Calculated properties

Crystal	Space group	Case	Functional	Remark	Result
Mo3N2	R-3c	(10-11) surface, 8.3 Å film	GGA-PBEsol	-	γ_surf 2.39 J/m²
tetragonal Mg3Si2	P4/mbm, No. 127	Ge_{Si}, 1 in 16	HSE12s	-	average DOS within approximately ±0.4 eV of the Fermi level 0.250 states/eV per atom
trigonal ThNa2As2	P-3m1, No. 164	-	GGA-PBEsol	-	bulk modulus B 45 GPa
orthorhombic MoTaS2Se2	Pmc21, No. 26	two-dimensional structure, 1 layer	HSE06+D3(BJ)	-	calculated electronic band gap 0.00 eV
IrCo2Ni2Al5	P4mm	(110) surface, 4.1 Å film	HSE	-	work function Φ 4.73 eV
FeNi2	-	(001) film, about 9 Å thick, with Mn for the outermost Fe	GGA-PBEsol	-	average DOS within approximately ±0.2 eV of the Fermi level 0.927 states/eV per atom; spin polarisation near the Fermi level -46.34 %; highest spin magnetic moment among all atomic sites 3.714 Bohr magnetons
monoclinic SnBa5S6	C2/m, No. 12	-	PET-OMat-S (machine-learned potential)	-	heat of formation -1.79 eV per atom
ZnCd2Se3	-	(110)-cut slab, about 8 Å thick ({21-30} on the underlying hexagonal axes), with S for the outermost Se	GGA-PBEsol	-	calculated electronic band gap 1.71 eV
orthorhombic ReMoS3Te	Pmn21, No. 31	two-dimensional structure, 4 layers	r2SCAN+D3(BJ)-ATM	doubtful: the differences between the cells may be largely numerical noise or rounding	average DOS within approximately ±0.2 eV of the Fermi level 0.625 states/eV per atom
tetragonal NiIr3Si2	P-4m2, No. 115	-	r²SCAN	-	lattice parameter a 3.914 angstrom; c-axis length 5.550 angstrom
orthorhombic Sn2HfSiO8	Immm, No. 71	-	ωB97X	-	calculated width of the largest electronic gap close to EF 9.213 eV; calculated E_LUMO − E_HOMO 9.213 eV
monoclinic ZrRb2Cl4Br2 (010)	C2/m, No. 12	10.9 Å film	GGA-PBEsol	-	ionization potential (IP) 6.92 eV
monoclinic GaMgCa6	C2/m, No. 12	Zn_{Ga}, 1 in 4	PBEsol+D3(BJ)	doubtful: it includes the strain energy of another functional's geometry	ΔE_sub 0.76 eV
tetragonal Nb2ZrN (101)	P4/nmm, No. 129	9.4 Å film	r2SCAN+SOC	-	average DOS within approximately ±0.2 eV of the Fermi level 0.816 states/eV per atom
TiWP2	P-3m1	neutral Ti vacancy, 36-atom cell	r²SCAN	-	average outward displacement of the defect's nearest neighbors -0.023 angstrom; largest displacement magnitude among host-lattice atoms 0.034 angstrom
orthorhombic Pd3S	Cmcm, No. 63	-	PET-OMAD-S (machine-learned potential)	-	mean atomic volume 15.1 Å3/atom
Cd2SnSe4	I-42m	Sb substituting for Se, 1 in 20	r²SCAN	-	ΔE_sub 1.85 eV
hexagonal V4N2PAs (11-20)	P-6m2, No. 187	4.5 Å film	PBEsol+DMFT	-	largest long-lived d-shell local moment in the paramagnetic state 0.509 Bohr magnetons; largest instantaneous d-electron local moment 1.860 Bohr magnetons; ratio of the quasiparticle effective mass to the band mass 1.395
monoclinic V5As3	C2/c, No. 15	-	GGA-PBEsol	-	average DOS within approximately ±0.4 eV of the Fermi level 0.764 states/eV per atom
SnAg5Au6	-	(010)-cut slab, about 9 Å thick ({11-20} on the underlying hexagonal axes)	DFT-LDA	-	calculated electronic band gap 0.00 eV
orthorhombic GaCu2Ca2	Immm, No. 71	-	HSE	-	calculated electronic band gap 0.00 eV
trigonal PdLiKCl6	P312, No. 149	F_{Cl}, 1 in 36	PET-MAD-S 1.6 (machine-learned potential)	-	ΔE_sub -1.44 eV
monoclinic TiHf2Se4Te2	C2/m, No. 12	La_{Hf}, 1 in 6	r²SCAN	-	average DOS within approximately ±0.4 eV of the Fermi level 0.242 states/eV per atom
orthorhombic PdK2S2 (010)	Cmc21, No. 36	22.9 Å film	GGA-PBEsol	-	ionization potential (IP) 3.15 eV